Computed values

With r²SCAN, we obtain for SrTe2O7 (No. 144) an average volume per atom of 13.7 Å3/atom.

Calculations on the (11-20) surface of Al9Co2K (No. 191) (no spin) with r²SCAN yield a surface energy σ of 1.37 J m-2.

Calculations on the (10-1) surface of Rb2PbS3 (C2/m) with r²SCAN yield a surface energy σ of 0.19 J m-2.

With r²SCAN+rVV10, we obtain for Y5Ge4Se14 (No. 1) a density of 5.47 g/cm^3, an E_hull (compound itself excluded from the hull) of 40 meV atom⁻¹ and a cohesive energy of 4.58 eV/atom.

Calculations on the (0001) surface of MgPbCl6 (No. 163) with r²SCAN yield a surface energy σ of 0.02 J m-2.

Calculations on Au2Ti6N5 (R-3m) with r²SCAN yield a formation energy from the elements of -1.58 eV/atom.

Calculations on inverse spinel cobalt ferrite (No. 91) with r²SCAN+U yield a formation energy from the elements of -1.60 eV/atom. When CoFe2O4 (Fd-3m) is measured, the formation enthalpy is -1087.4 kJ/mol (298 K).

With r²SCAN, we obtain for Sn2RbCsP2 (No. 11) a total magnetic moment per atom of 0.00 Bohr magnetons per atom.

Calculations on rock-salt calcium telluride (No. 225) with r²SCAN+rVV10 yield a theoretical minimum direct energy gap of 3.01 eV.

With r²SCAN, we obtain for BiPtRh2Mg2 (No. 129) a formation energy from the elements of -0.42 eV/atom.

With r²SCAN, we obtain for AlHf3C (No. 221) a total magnetic moment per atom of 0.00 Bohr magnetons per atom.

Calculations on chalcopyrite In0.5Al0.5As with HSE yield a total magnetic moment per atom of 0.00 Bohr magnetons per atom.

Calculations on Co2Cr (No. 194) with r²SCAN yield an average volume per atom of 10.8 Å3/atom.

With r²SCAN+rVV10, we obtain for kullerudite (nickel diselenide) a density of 6.53 g/cm^3, an E_hull (compound itself excluded from the hull) of 8 meV atom⁻¹ and a cohesive energy of 3.78 eV/atom. In experiments on NiSe2 (Pnnm), the density is 6.73 g/cm³ (marcasite, from X-ray cell).

With r²SCAN, we obtain for the (10-14) surface of Nb3TaLi4O12 (No. 146) a surface energy σ of 0.93 J m-2.

With r²SCAN, we obtain for W2Si (No. 140) a formation energy from the elements of -0.14 eV/atom.

Calculations on Ca2NbO4 (Pbca) with r²SCAN yield an average volume per atom of 13.4 Å3/atom.

With r²SCAN, we obtain for the (120) surface of TaCu3Se2S2 (No. 31) a surface energy σ of 0.17 J m-2.

With r²SCAN, we obtain for CoTeSe (No. 198) an average volume per atom of 19.3 Å3/atom.

With r²SCAN, we obtain for ordered Sc0.125Al0.875N (No. 8) a formation energy from the elements of -1.61 eV/atom.

With r²SCAN, we obtain for the (110) surface of IrRuY2 (No. 225) a workfunction of 3.70 eV.

With r²SCAN+rVV10, we obtain for La5Ge2Te2 (No. 64) a formation energy from the elements of -1.30 eV/atom.

With r²SCAN, we obtain for Zr16Li31N31 (No. 8) a density of 4.32 g/cm^3, an E_hull (compound itself excluded from the hull) of 21 meV atom⁻¹ and a cohesive energy of 4.99 eV/atom.

With r²SCAN+rVV10, we obtain for TaBa2As3 (No. 62) a density of 6.00 g/cm^3, an E_hull (compound itself excluded from the hull) of 12 meV atom⁻¹ and a cohesive energy of 4.76 eV/atom.